First-principles data

Compound	Symmetry	Method	Remark	Magnetic moment [μB per atom]
hexagonal ReRh2Ir	P6_3/mmc, hexagonal	r2SCAN meta-GGA	-	0.00
PbAlF5	C2/c	r2SCAN meta-GGA	-	0.00
Au2ZrAl	Fm-3m	r2SCAN meta-GGA	-	0.00
cubic BaSbO3	Fm-3m, cubic	r2SCAN meta-GGA	-	0.00
trigonal RbCu4S4	P-3m1, trigonal	DFT (PBE)	-	0.00
Lu5Rh3	P63/mcm	DFT (PBE)	-	0.00
LaPtSb	P63/mmc	r2SCAN meta-GGA	-	0.00
hexagonal Li4Pt3	P6/mmm, hexagonal	DFT (PBE)	-	0.00
tetragonal Hf2Ni	I4/mcm, tetragonal	r2SCAN+rVV10	-	0.00
monoclinic Zr3ICl2	C2/m, monoclinic	optB86b-vdW	-	0.00
monoclinic Tl2Cd2O3	P2_1/c, monoclinic	r2SCAN+rVV10	-	0.00
BaAlGe	P-6m2	r2SCAN meta-GGA	-	0.00
monoclinic InSBr	P2_1/m, monoclinic	r2SCAN+rVV10	-	0.00
trigonal CsCu4Au6	P-31m, trigonal	DFT (PBE)	-	0.00
orthorhombic ThNiSn	Pnma, orthorhombic	r2SCAN meta-GGA	-	0.00
ZnBe2O3	Imm2	r2SCAN meta-GGA	-	0.00
orthorhombic Th3O4NF	Imm2, orthorhombic	HSE06 hybrid DFT	-	0.00
orthorhombic KBaVO4	Pnma, orthorhombic	r2SCAN meta-GGA	-	0.00
monoclinic Y2Rh2Al	C2/c, monoclinic	r2SCAN meta-GGA	-	0.00
trigonal RbKAl2Ge2	P-3m1, trigonal	r2SCAN meta-GGA	-	0.00
Hf2CSe MAX phase	-	r2SCAN meta-GGA	-	0.00
monoclinic CoSn17Se35F	Cm, monoclinic	DFT-LDA	-	0.00
cubic PdPtBe2	Fm-3m, cubic	DFT (PBE)	-	0.00
orthorhombic Ti7N8	Cmmm, orthorhombic	r2SCAN meta-GGA	-	0.00
Zr5Ir3Si	P63/mcm	r2SCAN meta-GGA	-	0.00
orthorhombic LaYNi3	Cmc2_1, orthorhombic	r2SCAN meta-GGA	-	0.00
orthorhombic CsNiAs	Pnma, orthorhombic	r2SCAN meta-GGA	the magnetic order is undecided	0.00
tetragonal LaIrGa2Si	I4mm, tetragonal	r2SCAN meta-GGA	-	0.00
orthorhombic CaSbO2I	Cmmm, orthorhombic	r2SCAN meta-GGA	-	0.00
orthorhombic Y3In5	Cmcm, orthorhombic	DFT (PBE)	-	0.00
CsRb2BiV2O8	P-3m1	r2SCAN meta-GGA	-	0.00
Tb2Cu7Ga3	P2/m	r2SCAN meta-GGA	4f moments left out	0.00